Simulation summary

| Crystal | Case | Theory | Remark | C_Q(¹⁷O) [MHz] |
|---|---|---|---|---|
| a-InGaZnO4 at a low density of 5.24 g/cm³ | O atom (bonded to 1 In, 1 Ga and 1 Zn; 3.67 Å from the defect) at interstitial H (charge +1; as a hydroxyl; nearest metals In at 2.6 Å, In at 2.6 Å, In at 2.9 Å, Ga at 3.1 Å and In at 3.1 Å) | LAK on r²SCAN geometries | such values missed their lab check; a learned potential made the glass | 3.99 |